Calculated properties

At the DFT-r2SCAN level, B6 Ru8 Y3 in Fmmm shows a Ru–B nearest-neighbor distance of 2.11 Å and an Y–B nearest-neighbor distance of 2.97 Å.
At the DFT-r2SCAN level, Fe2 Sc1 Ta1 in Fm$\bar{3}$m shows a Sc–Fe nearest-neighbor distance of 2.66 Å and a Ta–Fe nearest-neighbor distance of 2.66 Å.
At the r²SCAN+U level, K$_2$CuF$_4$ (potassium tetrafluorocuprate(II)) in Cmce shows a Cu–F nearest-neighbor distance of 1.90 Å and a K–F nearest-neighbor distance of 2.60 Å.
According to DFT-r2SCAN, Fe6 Ge4 Li1 in R$\bar{3}$m has a shortest Fe–Fe distance of 2.47 Å, a Fe–Ge nearest-neighbor distance of 2.50 Å and a Li–Ge nearest-neighbor distance of 2.50 Å.